Computed values

Calculations on Al2LaO6Sc [No. 121] with WC yield a hole conductivity effective mass (directional harmonic mean) of 1.018 m₀.
Calculations on LaMg2O6Ta [No. 148] (biaxial ε∥ = +2%, (0001) plane) with optB88-vdW (remark: doubtful) yield a hole conductivity effective mass (directional harmonic mean) of 1.433 m₀.
With PBE, we obtain for Ge4SSe3 [No. 6] (remark: doubtful) a hole conductivity effective mass (directional harmonic mean) of 0.596 m₀.
With LDA, we obtain for CO8Si2Sn [No. 5] (external pressure of 4 GPa) a hole conductivity effective mass (directional harmonic mean) of 2.778 m₀.
Calculations on BaAl2HfO6 [R32] with PBE yield a hole conductivity effective mass (directional harmonic mean) of 1.084 m₀.
With PBEsol+D3, we obtain for MgSiO3 [R32] (-1.2% uniaxial strain along [1-100]) (remark: doubtful) a hole conductivity effective mass (directional harmonic mean) of 2.574 m₀.
Calculations on As3Ga7InP5 [No. 8] with PBEsol yield a hole conductivity effective mass (directional harmonic mean) of 0.126 m₀.
Calculations on Ga2N3Y [No. 71] with r2SCAN (remark: doubtful) yield a hole conductivity effective mass (directional harmonic mean) of 0.629 m₀.
Calculations on CClLaN2 [No. 11] (biaxial ε∥ = +3%, (001) plane) with optB88-vdW yield a hole conductivity effective mass (directional harmonic mean) of 3.040 m₀.
With vdW-DF-cx, we obtain for Mn2P2S3Se3 [No. 146] (remark: doubtful) a hole conductivity effective mass (directional harmonic mean) of 1.149 m₀.
With optB88-vdW, we obtain for CuBiSCl2 [Cmcm] (remark: doubtful) a hole conductivity effective mass (directional harmonic mean) of 1.255 m₀.
With PBEsol, we obtain for GeSi [No. 12] (+1.5% (100) biaxial strain, out-of-plane dimension fixed) a hole conductivity effective mass (directional harmonic mean) of 0.106 m₀.